DFT results

When In2Pu [Fd-3m] is calculated with LDA (remark: without LO-TO splitting), the highest phonon wavenumber at q = 0 (without LO–TO splitting) is 229 1/cm. We ran PET-OMat-S (machine-learned potential) on AlGa5Sb4As2 [Cm] (remark: without LO-TO splitting) and found that its highest phonon wavenumber at q = 0 (without LO–TO splitting) is 332 1/cm.